First-principles data

BiSbTeO₆ (P3̄1c); r2SCAN; nearest-neighbour bond length d(Sb–O) 2.00 Å; nearest-neighbour bond length d(Te–O) 2.18 Å; nearest-neighbour bond length d(Bi–O) 2.41 Å
C18H15Cl3N2Zn (P-1); r2SCAN+rVV10; energy offset between the first and second valence bands 0.16 eV
Ca-Pd-Pt compound Ca₂Pd₂Pt (Immm); r2SCAN; Ca-3d N(EF) per eV per Ca atom 0.12; Pd-4d N(EF) per eV per Pd atom 0.18; Pt-5d N(EF) per eV per Pt atom 0.26
Tl3ScCr2Se6 (C2/m); r2SCAN; magnetisation μ0M 0.24 T; degree of spin polarisation at the Fermi energy 69 %
RbHg2GaF8 (P-1); HSE06; calculated direct gap Eg^dir 4.12 eV; calculated fundamental gap including spin–orbit effects 4.03 eV; calculated Eg^dir (with SOC) 4.11 eV
YIr2GeSi (P4/nmm); r2SCAN; plasma frequency 4.02 eV; root-mean-square Fermi velocity 5.21 ×10⁵ m/s; ρ0 × λ 16.7 ×10⁻¹⁶ Ω m²; plasma frequency along the direction where it is lowest 2.01 eV; max. plasma freq. 4.71 eV; ρλ product along the best axis 12.4 ×10⁻¹⁶ Ω m²
Hf-Pd compound Hf₂Pd₃ (C2/m); r2SCAN; CIELAB lightness L* 68; color coordinate a* 3; CIE b* -1; chroma in the CIE L*a*b* colour space 3
La-Pt-Au-Sn compound La₂Pt₄AuSn₃ (P4̄m2); r2SCAN; La 5d electron count per atom (filled states) 2.0; occupied La 5d band centre relative to EF -2.57 eV; La 4f electron count per atom (filled states) 0.2; occupied La 4f band centre relative to EF -1.87 eV; Pt 5d electron count per atom (filled states) 9.1; occupied Pt 5d band centre relative to EF -3.35 eV